compound & symmetry & theory & calculated minimum direct band gap [eV] & harmonic mean of the directional hole effective masses [m0] \\
\hline
Ti2PtNiGe2 & R3m, rhombohedral & HSE06 hybrid DFT & 1.694 & 0.814 \\